DFT results

formula & symmetry & system & theory & remark & result \\
\hline
MoAl$_5$ & R-3c & point defect $\mathrm{Mo_{Al}}$, 12-fold Wyckoff position with 3. symmetry & PBEsol + dilute-defect thermodynamics & not checked against measurements & effective (Arrhenius) formation energy at 300 °C (stoichiometric crystal) 2.21 eV; effective (Arrhenius) formation energy at 300 °C (0.2 at.% excess Al) 3.11 eV; effective (Arrhenius) formation energy at 300 °C (0.2 at.% excess Mo) 0.00 eV \\
clean (111) surface of platinum & - & reaction MoCl5 → MoCl4* + Cl* at a full inhibitor layer of acetic acid (bound by AcOH → C2H3O2* + ½ H2; 7.2 per nm²), less one molecule per cell,, 1.67 nm² periodic slab model & r2SCAN+rVV10 & the inhibitors move aside, over an unknown barrier & reacting Mo-Cl distance at the transition state 3.19 Å; reacting Cl-Pt distance at the transition state 2.28 Å \\